1. ZnZrNb2O8 in #15: DFT-HSE06 theoretical Eg^dir 4.99 eV
2. BaZn(CO3)F2 in #176: DFT-HSE06 theoretical Eg^dir 7.21 eV
3. Sr3WN4 in #31: DFT-HSE06 theoretical Eg^dir 3.25 eV, theoretical band gap in the presence of spin-orbit coupling 3.13 eV
4. Ag2ZnSiTeS3 in #1: DFT-HSE06 theoretical Eg^dir 2.43 eV, theoretical band gap in the presence of spin-orbit coupling 2.31 eV
5. Tl3BS3 in #11: DFT-HSE06 theoretical Eg^dir 1.83 eV
6. thallium antimony ditelluride (TlSbTe2) in #166: DFT-HSE06 theoretical Eg^dir 0.42 eV, theoretical band gap in the presence of spin-orbit coupling 0.13 eV
7. Mg4TeSe2S in P-4m2: DFT-HSE06 theoretical Eg^dir 3.00 eV, theoretical band gap in the presence of spin-orbit coupling 2.74 eV
8. Ca3GeBr2 in C2/m: DFT-HSE06 theoretical Eg^dir 1.26 eV, theoretical band gap in the presence of spin-orbit coupling 0.92 eV, calculated density 3.24 g/cm3, energy relative to competing phases 53 meV atom⁻¹
9. Cu2Cd3Cl8 in C2/m: DFT-HSE06 theoretical Eg^dir 3.25 eV
10. AgHgS in #12: DFT-r2SCAN theoretical Eg^dir 1.48 eV
11. Tl3SbO7 in Cmcm: DFT-HSE06 theoretical Eg^dir 0.44 eV
12. NaAlTe3 in P21/c: DFT-HSE06 theoretical Eg^dir 1.53 eV, theoretical band gap in the presence of spin-orbit coupling 1.47 eV